KCrV2O7 (P2/c)
functional: r2SCAN+U
average net Bader charge per K atom: 0.90 e
average net Bader charge per Cr atom: 1.91 e
average net Bader charge per V atom: 2.29 e
average net Bader charge per O atom: -1.05 e